Calculated properties

When the gas-phase dissociative ionization e⁻ + WCl5(NHMe2) → WCl5 + HNMe2⁺ + 2 e⁻ is calculated with ωB97M-V//ωB97X-D3(BJ) (remark: not checked against measurements), the thermochemical threshold E_th(0 K) is 9.56 eV. We ran B2GP-PLYP-D3(BJ)//ωB97X-D3(BJ) on the gas-phase dissociative ionization e⁻ + BBr3(SMe2) → BBr3⁺ + Me2S + 2 e⁻ (remark: not checked against measurements) and found that its thermochemical threshold E_th(0 K) is 11.19 eV. We ran PBE0-D3(BJ)//ωB97X-D3(BJ) on the gas-phase dissociative electron attachment e⁻ + YCl2(SH) → YCl(SH)⁻ + Cl (remark: not checked against measurements) and found that its thermochemical threshold E_th(0 K) is 3.94 eV. We ran ωB97M-V//ωB97X-D3(BJ) on the dissociative attachment of a free electron to InCl₃(OH₂) (gas phase, products InCl₂(OH₂)⁻ and Cl) (remark: not checked against measurements) and found that its thermochemical threshold E_th(0 K) is 0.70 eV. We ran CCSD(T)//ωB97X-D3(BJ) on F⁻ production by DEA to gas-phase Si(GeH₃)F₃ with Si(GeH₃)F₂ as the neutral fragment (remark: not checked against measurements) and found that its thermochemical threshold E_th(0 K) is 3.54 eV. We ran CCSD(T)//ωB97X-D3(BJ) on the electron-induced loss of a singly charged bromine cation from gas-phase SiHF₂Br leaving neutral SiHF₂ and 2 free electrons (remark: not checked against measurements) and found that its thermochemical threshold E_th(0 K) is 15.89 eV. We ran r2SCAN-D4//ωB97X-D3(BJ) on the gas-phase electron-impact dissociative ionization e + SiCl₂(AsH₃) → SiCl₂⁺ + AsH₃ + 2e (remark: not checked against measurements) and found that its thermochemical threshold E_th(0 K) is 9.59 eV. When the gas-phase dissociative electron attachment e⁻ + i-C3F7CN → (CF3)2CCN + F⁻ (parent molecule: heptafluoroisobutyronitrile) is calculated with r2SCAN-D4//ωB97X-D3(BJ) (remark: not checked against measurements), the thermochemical threshold E_th(0 K) is 0.61 eV. We ran ωB97M-V//ωB97X-D3(BJ) on the gas-phase dissociative electron attachment e⁻ + SnMe3I → SnMe2I + CH3⁻ (remark: not checked against measurements) and found that its thermochemical threshold E_th(0 K) is 2.85 eV. When F⁻ production by DEA to gas-phase SiFClBr with SiClBr as the neutral fragment is calculated with CCSD(T)//ωB97X-D3(BJ) (remark: not checked against measurements), the thermochemical threshold E_th(0 K) is 1.29 eV. We ran ωB97M-V//ωB97X-D3(BJ) on the gas-phase dissociative electron attachment e⁻ + SnMe3(O2CH) → SnMe3⁻ + O2CH (remark: not checked against measurements) and found that its thermochemical threshold E_th(0 K) is 2.76 eV. When the gas-phase dissociative ionization e⁻ + IrMe → Ir + CH3⁺ + 2 e⁻ is calculated with ωB97M-V//ωB97X-D3(BJ) (remark: not checked against measurements), the thermochemical threshold E_th(0 K) is 12.58 eV.